[HISS] H interstitial near the interfaces of a HfO2/SiO2/Si(110) gate stack, 1.2 Å into the Si from interface 1, the upper (110) face of Si against SiO2, bonded to 1 O at charge +1, bonded to 1 Si at charge -1 (remark: one site in one model; its depth differs with its charge; the same calculation in HSE06 missed its lab check): U_eff = E(q+1) + E(q−1) − 2E(q) at q = 0 = 0.08 eV
[HSE06] an O vacancy near the interface of monoclinic ZrO2(001) on amorphous SiO2, 6.2 Å into the amorphous SiO2 from interface 2, at a site bonded to 2 Si (remark: one site in one model; includes a wider rearrangement of the stack; not converged with the cell's size; this method missed its lab check): U_eff = E(q+1) + E(q−1) − 2E(q) at q = +1 = -1.00 eV
[HSE06] interstitial O2 molecule in 1:1:2 amorphous In-Ga-Zn oxide (ratio In:Ga:Zn), at a site beside a void where it rests at charge 0 as a triplet O2 molecule, with O bonded to no metal, and O bonded to no metal (remark: a learned potential made the glass; not checked against measurements, and a related check on crystals missed; one site in one model; includes a lasting rearrangement of the glass): correlation energy U = 0.15 eV
[HISS] N on O's site near the interface of amorphous SiO2 on amorphous InGaZnO4, 2.5 Å into the amorphous InGaZnO4 from interface 1, at a site bonded to 1 Ga + 1 In + 1 Zn (remark: one site in one model; a nearby site is lower; a lower state of another sort isn't counted; includes a wider rearrangement of the stack; not converged with the cell's size; an unsure charge correction; its depth differs with its charge; the same calculation in HSE06 missed its lab check): U_eff = E(q+1) + E(q−1) − 2E(q) at q = +4 = 0.12 eV
[r2SCAN] C in place of Si close to the boundary between the SiO2 film and the 4H-SiC(1-100) substrate, 0.3 Å into the 4H-SiC from interface 2, at a site bonded to 3 C + 1 O (remark: one site in one model; the same calculation in HSE06 missed its lab check): U_eff = E(q+1) + E(q−1) − 2E(q) at q = 0 = 3.04 eV, U_eff = E(q+1) + E(q−1) − 2E(q) at q = -1 = 0.17 eV
[TASK] vacant As site near the boundary between Al2O3 and In0.5Ga0.5As(110), 9.1 Å into the In0.5Ga0.5As from interface 2, the lower (110) face of In0.5Ga0.5As against Al2O3, at a site bonded to 2 Ga + 2 In (remark: one site in one model; the same calculation in HSE06 missed its lab check): U_eff = E(q+1) + E(q−1) − 2E(q) at q = +2 = -0.57 eV, U_eff = E(q+1) + E(q−1) − 2E(q) at q = +1 = 1.57 eV, U_eff = E(q+1) + E(q−1) − 2E(q) at q = 0 = -0.21 eV, U_eff = E(q+1) + E(q−1) − 2E(q) at q = -1 = 0.71 eV
[HSE06] interstitial H near the interface of SiO2 on relaxed Si0.25Ge0.75(001), 8.7 Å into the Si0.25Ge0.75 from interface 1, bonded to 1 Ge + 1 Si at charge +1, bonded to 1 Si at charge -1 (remark: one site in one model; its depth differs with its charge; this method missed its lab check): U_eff = E(q+1) + E(q−1) − 2E(q) at q = 0 = -0.42 eV
[HISS] N on Si's site near the interface of SiO2 on Si(001), 1.4 Å into the Si from interface 2, at a site bonded to 4 Si (remark: one site in one model; the same calculation in HSE06 missed its lab check): U_eff = E(q+1) + E(q−1) − 2E(q) at q = 0 = 0.98 eV
[r2SCAN] an As vacancy near the interface of Al2O3 on Ga-terminated GaAs(001), 7.6 Å into the GaAs from interface 1, the upper cation-terminated (001) face of GaAs against Al2O3, at a site bonded to 4 Ga (remark: one site in one model; the same calculation in HSE06 missed its lab check): U_eff = E(q+1) + E(q−1) − 2E(q) at q = +2 = -0.28 eV, U_eff = E(q+1) + E(q−1) − 2E(q) at q = +1 = 0.96 eV, U_eff = E(q+1) + E(q−1) − 2E(q) at q = 0 = -0.05 eV
[HISS] interstitial O near the interface of amorphous HfO2 on amorphous InGaZnO4, 3.2 Å into the amorphous HfO2 from interface 2, bonded to 1 Hf + 1 O at charge +2, bonded to 1 Ga + 2 In + 1 Zn at charge -2 (remark: one site in one model; the defect moves or rebonds away from this site; not converged with the cell's size; its depth differs with its charge; the same calculation in HSE06 missed its lab check): U_eff = E(q+1) + E(q−1) − 2E(q) at q = +1 = -1.15 eV, U_eff = E(q+1) + E(q−1) − 2E(q) at q = -1 = -2.09 eV
[TASK] interstitial O near the interface of SiO2 on Si0.5Ge0.5(001) strained to Si, 0.8 Å into the Si0.5Ge0.5 from interface 2, bonded to 2 Si at charge 0, bonded to 2 Si at charge -2 (remark: one site in one model; its rebonding leaves an atom further out short of a bond; not converged with the cell's size; its depth differs with its charge; the same calculation in HSE06 missed its lab check): U_eff = E(q+1) + E(q−1) − 2E(q) at q = -1 = -1.78 eV
[TASK] O_i near the a-Al2O3/1L-MoS2 interface, 2.1 Å into the amorphous Al2O3 from interface 1, bonded to 1 Al + 1 O at charge +2, bonded to 2 Al + 1 H at charge -2 (remark: one site in one model; includes a wider rearrangement of the stack; not converged with the cell's size; an unsure charge correction; its depth differs with its charge; the same calculation in HSE06 missed its lab check): U_eff = E(q+1) + E(q−1) − 2E(q) at q = +1 = -1.35 eV